Calculated properties

With PBE0 with 50% exact exchange, we obtain for MnF₂ (space group P3̄m1) (share: 50) a PBE0 gap (50% EXX) of 8.35 eV. As measured, MnF2 (rutile, P42/mnm) has a band gap of 9.0 eV.